At the SCAN level, tetragonal ordered Al0.5In0.5O (space group I4mm) shows a mixing enthalpy with respect to I4/mmm InO and I4/mmm AlO of -43.78 meV atom⁻¹.